Simulation summary

When Mg on Al's site next to Y on Al's site in wurtzite AlN (P63mc) (charge +1, spin 1, about C1 symmetry, nucleus: Al with 4 N at 1.86 to 1.90 Å, 3.66 Å from the atom with the most spin) is calculated with HSE06 (remark: the isotropic part lacks core polarization), the ²⁷Al isotropic hyperfine coupling constant is -13.5 MHz and the b(²⁷Al) = (A∥ − A_iso)/2 is 0.42 MHz.
When a nearest-neighbor Ca_Al–Si_Al pair in alpha-Al2O3 (R-3c, #167) (charge +1, spin 1/2, about C1 symmetry, nucleus: Al with 6 O at 1.80 to 2.01 Å, 2.0 Å from the atom with the most spin) is calculated with PBEsol on HSE06 geometries (remark: the isotropic part lacks core polarization), the ²⁷Al isotropic hyperfine coupling constant is -12.0 MHz and the b(²⁷Al) = (A∥ − A_iso)/2 is 0.64 MHz.